Calculated properties

Sb substituting for Te (SbTe) in orthorhombic ordered CdSe₀.₇₅Te₀.₂₅ [No. 38] (site fraction 1/4) was studied in DFT-r2SCAN, where its substitutional energy equals 1.81 eV.
Ge substituting for In (GeIn) in monoclinic Ag₃In [No. 12] (site fraction 1/8) was studied in r²SCAN+SOC (remark: doubtful: it includes the strain energy of another functional's geometry), where its substitutional energy equals 0.87 eV.
Within optB88-vdW, Pb substituting for Al (PbAl) (site 4 of 4) in tetragonal Al₃P₂As [No. 115] (site fraction 1/24) (remark: doubtful: it includes the strain energy of another functional's geometry) is found to have a substitutional energy of 2.44 eV.
Within DFT-PBEsol, Sb substituting for Ir in Ba4IrO6 [R-3c] (1 in 4) is found to have a substitutional energy of -2.41 eV.